First-principles data

formula & system & theory & remark & result \\
\hline
adsorbate-free Ta(110) surface & ordered monolayer of the sulfonic acid C4H10O3S (R-SO3H → RSO3* + ½ H2, R = butyl), coverage 5.21 molecules nm⁻², 2 per surface cell & BEEF-vdW on rev-vdW-DF2 geometries & not checked against measurements & reaction energy per molecule relative to the uncoated surface and gas-phase molecules (negative = favorable) -2.16 eV; φ (uncoated substrate) 5.01 eV \\
adsorbate-free Ir(111) surface & ordered monolayer of the phosphonic acid C10H6F17O3P (R-PO(OH)2 → RPO3H* + ½ H2, R = 1H,1H,2H,2H-perfluorodecyl), coverage 2.24 molecules nm⁻², 1 per surface cell & r2SCAN+rVV10 on rev-vdW-DF2 geometries & not checked against measurements; a thicker slab probably binds a little more strongly & reaction energy per molecule relative to the uncoated surface and gas-phase molecules (negative = favorable) -1.94 eV \\
hydroxylated α-Al$_2$O$_3$(1$\bar{1}$02) surface, 4.1 terminal OH groups and 4.1 bridging OH groups per nm² & ordered monolayer of the aminosilane C8H21NSi (O-H* + R-SiMe2(NMe2) → O-SiMe2R* + HNMe2, R = butyl), coverage 2.05 molecules nm⁻², 1 per surface cell & optB88-vdW on rev-vdW-DF2 geometries & not checked against measurements & reaction energy per molecule relative to the uncoated surface and gas-phase molecules (negative = favorable) -1.46 eV \\
bare Cu(100) & ordered monolayer of the amine C6H7N (R-NH2 → RNH2*, R = phenyl), 5.26 molecules per nm², 2 per cell & optB88-vdW on rev-vdW-DF2 geometries & not checked against measurements; not every molecule is bonded to the surface & reaction energy per molecule relative to the uncoated surface and gas-phase molecules (negative = favorable) -0.96 eV \\
unfunctionalized MgO(100) & ordered monolayer of the thiol C10H5F17S (R-SH → RS* + H*, R = 1H,1H,2H,2H-perfluorodecyl, H* on a surface anion), coverage 3.25 molecules nm⁻², 2 per surface cell & rev-vdW-DF2 & not checked against measurements; protons moved, so the layer isn't quite the equation's product & reaction energy per molecule relative to the uncoated surface and gas-phase molecules (negative = favorable) -1.13 eV; energy change per unit area on reaction of the gas with the uncoated surface (negative if energy is released) -3.7 eV/nm² \\
adsorbate-free Ru(0001) surface & ordered monolayer of the carboxylic acid C7H5F9O2 (R-COOH → RCOO* + ½ H2, R = 1H,1H,2H,2H-perfluorohexyl), coverage 3.17 molecules nm⁻², 2 per surface cell & optB88-vdW on rev-vdW-DF2 geometries & not checked against measurements & reaction energy per molecule relative to the uncoated surface and gas-phase molecules (negative = favorable) -1.99 eV \\
α-quartz SiO2(10-10) with 7.6 vicinal silanols per nm² & ordered monolayer of the silanetriol C8H20O3Si (O-H* + R-Si(OH)3 → O-Si(OH)2R* + H2O, R = octyl), coverage 3.82 molecules nm⁻², 1 per surface cell & r2SCAN+rVV10 on rev-vdW-DF2 geometries & not checked against measurements; the silanes aren't cross-linked & reaction energy per molecule relative to the uncoated surface and gas-phase molecules (negative = favorable) -1.26 eV \\
adsorbate-free Rh(111) surface & ordered monolayer of C6H6O (R-OH → RO* + ½ H2, R = phenyl), coverage 3.22 molecules nm⁻², 1 per surface cell & rev-vdW-DF2 & not checked against measurements & reaction energy per molecule relative to the uncoated surface and gas-phase molecules (negative = favorable) -0.79 eV; energy change per unit area on reaction of the gas with the uncoated surface (negative if energy is released) -2.5 eV/nm²; φ (uncoated substrate) 5.46 eV \\